Calculated properties

compound & space group & system & method & remark & surface energy γ [J/m2] \\
\hline
ordered In0.5Al0.5BSb2 & Cm & (010) surface, 6.1 Å film & PET-OMat-S (machine-learned potential) & - & 0.21 \\
ordered Zr0.5Ti0.5C & Pmmn & (010) surface, 4.5 Å film & r2SCAN & doubtful: it includes the strain energy of another functional's geometry & 1.68 \\
D022 Ni3Nb & - & (100) surface, 5.5 Å film & PBEsol & doubtful: it includes the strain energy of another functional's geometry & 2.87 \\
TiRh & R-3m & (11-20) surface, 8.8 Å film & PBE & doubtful: it includes the strain energy of another functional's geometry & 1.75 \\
NbW4 & I4/mmm & (110) surface, 9.0 Å film & r2SCAN & - & 3.29 \\
delta′-Ti2N & - & (001) surface, 11.0 Å film & PBEsol & - & 2.15 \\
ordered Mg0.25Zn0.75O & P3m1 & (11-20) surface, 8.1 Å film & PET-MAD-S 1.6 (machine-learned potential) & - & 1.26 \\
LuNi2Ge2 & I4/mmm & (100) surface, 8.1 Å film & r2SCAN & - & 1.65 \\
L10 NiFe & - & (110) surface, 3.6 Å film & PBE & - & 2.28 \\
NiTeSe & P3m1 & (11-20) surface, 9.3 Å film & revPBE & - & 0.57 \\
WGeSi & Cmmm & (010) surface, 12.1 Å film & PET-MAD-S 1.6 (machine-learned potential) & - & 1.61 \\
Cu3Sn & P63/mmc & (0001) surface, 8.5 Å film & LDA & doubtful: it includes the strain energy of another functional's geometry & 1.28 \\